ωB97M(2)//PBE0-D3(BJ) run on the gas-phase reaction AlCl2(NHMe) → AlHCl2 + HN=CH2 (remark: not checked against measurements; the saddle lies below the separated products) finished: enthalpy of activation at 298 K (one step) = 172.0 kJ mol⁻¹
r2SCAN-D4//ωB97X-D3(BJ) run on gas-phase protolysis RhCp(CO)2 + CH3OH → Rh(CH3O)(CO)2 + CpH (remark: the same calculation in ωB97M-V missed its lab check on activation energies; the saddle lies below the separated products) finished: enthalpy of activation at 298 K (singlet pathway, from separated reactants) = 75.8 kJ mol⁻¹
PW6B95-D3(BJ)//ωB97X-D3(BJ) run on gas-phase reaction Si(CH3)3(OCH3) + Si(OOH)(OSiH3)3 → Si(CH3)3(OOSi(OSiH3)3) + CH3OH, second reactant: a molecular model of a hydroperoxide; surface modeled: silica (remark: not checked against measurements) finished: enthalpy of activation at 298 K (singlet pathway, from separated reactants) = 77.7 kJ mol⁻¹
ωB97M(2)//PBE0-D3(BJ) run on gas-phase reaction Mn(MeCp)(CO)3 + NH3 → Mn(NH2)(CO)3 + MeCpH (remark: not checked against measurements; the saddle lies below the separated products; far from the other functionals; the barrier from the reactants' complex may be much higher) finished: enthalpy of activation at 298 K (one step, relative to separated reactants) = 272.0 kJ mol⁻¹
PBE0-D3(BJ) run on gas-phase reaction In(OiPr)3 + NH3 → In(NH2)(OiPr)2 + iPrOH (remark: not checked against measurements; the saddle lies below the separated products; the reactants first form a complex; the barrier from the reactants' complex may be much higher) finished: enthalpy of activation at 298 K (one step, relative to separated reactants) = -42.6 kJ mol⁻¹, entropy of activation at 298 K and 1 bar (elementary step, from separated reactants) = -149 J/(mol K)
ωB97M-V//PBE0-D3(BJ) run on gas-phase reaction ZnF2 + H2S → ZnF(SH) + HF (remark: not checked against measurements; the reactants first form a complex; the barrier from the reactants' complex may be much higher) finished: enthalpy of activation at 298 K (one step, relative to separated reactants) = -11.6 kJ mol⁻¹, Gibbs free energy of activation at 298 K and 1 bar (one step, relative to separated reactants) = 25 kJ mol⁻¹, Gibbs free energy of activation at 500 K and 1 bar (one step, relative to separated reactants) = 51 kJ mol⁻¹, Gibbs free energy of activation at 700 K and 1 bar (one step, relative to separated reactants) = 76 kJ mol⁻¹
r2SCAN-D4//PBE0-D3(BJ) run on the gas-phase reaction SiF3CH3 → CH3F + SiF2 (remark: the same calculation in ωB97M-V missed its lab check on main-group barriers) finished: activation enthalpy at 298 K (one step) = 496.4 kJ mol⁻¹
r2SCAN-D4//PBE0-D3(BJ) run on gas-phase reaction Ir(Me-amd)(CO)2 + NH3 → Ir(NH2)(CO)2 + HMe-amd, Me-amd: N,N'-dimethylacetamidinato (remark: not checked against measurements; the saddle lies below the separated products; the reactants first form a complex; the barrier from the reactants' complex may be much higher) finished: enthalpy of activation at 298 K (one step, relative to separated reactants) = -27.8 kJ mol⁻¹
ωB97M(2)//PBE0-D3(BJ) run on gas-phase reaction InMe2(dmp) + HF → InMeF(dmp) + CH4, dmp: 3-dimethylaminopropyl (remark: not checked against measurements; the barrier from the reactants' complex may be much higher) finished: enthalpy of activation at 298 K (one step, relative to separated reactants) = 21.2 kJ mol⁻¹
CCSD(T)//PBE0-D3(BJ) run on gas-phase reaction Zn(OMe)2 + H2O → Zn(OH)(OMe) + MeOH (remark: not checked against measurements; the saddle lies below the separated products; the reactants first form a complex; the barrier from the reactants' complex may be much higher) finished: enthalpy of activation at 298 K (one step, relative to separated reactants) = -29.0 kJ mol⁻¹
r2SCAN-D4//PBE0-D3(BJ) run on gas-phase reaction Al(CH2CHCH2)(C2H5)2 → AlH(CH2CHCH2)(C2H5) + C2H4 (remark: the same calculation in ωB97M-V missed its lab check on main-group barriers; a bond opens before this saddle, over an unknown barrier) finished: activation enthalpy at 298 K (one step) = 126.8 kJ mol⁻¹
r2SCAN-D4//ωB97X-D3(BJ) run on gas-phase ligand exchange Pt(MeCp)(CH3)3 + AlI3 → Pt(MeCp)(CH3)2I + Al(CH3)I2 (remark: not checked against measurements) finished: enthalpy of activation at 298 K (singlet pathway, from separated reactants) = 50.9 kJ mol⁻¹
PBE0-D3(BJ) run on the gas-phase reaction AlH2(iPr-amd) → AlH2(CH3) + CH3CH(CH3)NCNCH(CH3)CH3, iPr-amd: N,N'-diisopropylacetamidinate (remark: the same calculation in ωB97M-V missed its lab check on main-group barriers; the saddle lies below the separated products; a bond opens before this saddle, over an unknown barrier) finished: activation enthalpy at 298 K (one step) = 244.6 kJ mol⁻¹, S(TS) − S(reactants) at 298 K and 1 bar, single step = 5 J/(mol K)
ωB97M-V//ωB97X-D3(BJ) run on gas-phase protolysis Rh(cod)Cp + HCOOH → Rh(HCOO)(cod) + CpH, cod: 1,5-cyclooctadiene (remark: this method missed its lab check on activation energies; part of the path wasn't followed, so the barrier may be higher) finished: enthalpy of activation at 298 K (singlet pathway, from separated reactants) = 102.7 kJ mol⁻¹
PBE0-D3(BJ) run on gas-phase reaction Zn(OiPr)2 + NH3 → Zn(NH2)(OiPr) + iPrOH (remark: not checked against measurements; the saddle lies below the separated products; the reactants first form a complex; the barrier from the reactants' complex may be much higher) finished: enthalpy of activation at 298 K (one step, relative to separated reactants) = -10.9 kJ mol⁻¹, entropy of activation at 298 K and 1 bar (elementary step, from separated reactants) = -157 J/(mol K)
PW6B95-D3(BJ)//ωB97X-D3(BJ) run on gas-phase reaction Al(CH3)3 + cyclo[NHSiH2NHSiH2] → Al(NHSiH2NHSiH2CH3)(CH3)2, second reactant: a molecular model of a silazane ring of two Si; surface modeled: silicon nitride (remark: not checked against measurements; a structure keeps a stray imaginary mode) finished: enthalpy of activation at 298 K (singlet pathway, from separated reactants) = -36.3 kJ mol⁻¹